We ran rev-vdW-DF2//r2SCAN+rVV10 on the reaction Zr* + 4 F* + 2 PMe3(g) → Zr vacancy + ZrF4(PMe3)2(g) at a top Zr atom (originally bonded to 6 F) on amorphous ZrF4 (1.39 nm² cell) (remark: not checked against measurements; one site of one small amorphous model) and found that its total reaction energy per atom removed is 0.98 eV.